Computed values

At the r²SCAN level, CaNb₂B₆ [P6/mmm] shows a width of the energy window where the principal components of Re ε differ in sign of 0.00 eV, a chroma C* of 3, a CIE L* of 76, a redness (a*) of -1, a color coordinate b* of -3 and a minimum plasma energy over polarizations of 2.45 eV.
At the an optimally tuned hybrid level, SO₂ [Aea2] shows a calculated bandgap energy of 6.36 eV.